Computed values

With rev-vdW-DF2, we obtain for the reaction Ta(CH3)3Cl2* + H* → Ta(CH3)2Cl2* + CH4* on Si-terminated TaSi2(10-12) precovered with 13.8 H per nm² (1.53 nm² cell) (remark: the surface itself rearranges; the layer rearranges into a higher form than its reference, and a lower one may exist) a transition-state Ta–C bond length for the bond being broken of 2.36 angstrom, a C···H distance in the TS geometry (bond making) of 1.49 angstrom, a magnitude of the imaginary vibrational wavenumber at the saddle point, slab kept rigid of 859 cm⁻¹, a net QTAIM charge on the adsorbate in the transition state of -0.14 e and a ZPE correction to Ea,fwd of -0.01 eV.